First-principles data

Q: What does r2SCAN meta-GGA give for the recoil ejection of HfF from the surface of fluorine-modified reconstructed m-HfO2(001), with O replaced by 2 F (11.4 per 100 Å²) (HfF with its bridging ligands kicked collectively along the outward normal, 3 Hf–O + 3 Hf–F + 1 F–Hf bonds to the surface, Hf depth 1.41 Å below the top atom, cell area 1.06 nm², 0 K)?
A: The mean Hf-O bond length between it and the substrate before the kick is 2.04 Å, the mean Hf-F bond length between it and the substrate before the kick is 2.14 Å, the d(F–Hf) for the bond to the surface before the kick is 2.10 Å, the pre-kick Hf-F bond length in the group is 2.08 Å, the total QTAIM charge of the group prior to recoil is 2.00 e and the Bader effective charge of the struck hafnium atom before momentum transfer is 2.72 e.